Computed values

HSE06 hybrid DFT gives Ca₃NP (space group P6₃/mmc) a maximum phonon frequency at Γ (simulation cell) of 654.8 1/cm.